{"compound": "Rh2La3Ge3", "space_group": "Cmcm, #63", "method": "DFT (r2SCAN)", "shear modulus [GPa]": 23, "Young's modulus [GPa]": 62}
{"compound": "V4Cu2CaBa4F28", "space_group": "C2, #5", "method": "r2SCAN+U", "shear modulus [GPa]": 13, "Young's modulus [GPa]": 35}
{"compound": "magnesium zirconate", "space_group": "R3c, #161", "method": "DFT (r2SCAN)", "shear modulus [GPa]": 89, "Young's modulus [GPa]": 226}
{"compound": "ZnInAlTe4", "space_group": "P2/m", "method": "r2SCAN+rVV10", "shear modulus [GPa]": 17, "Young's modulus [GPa]": 42}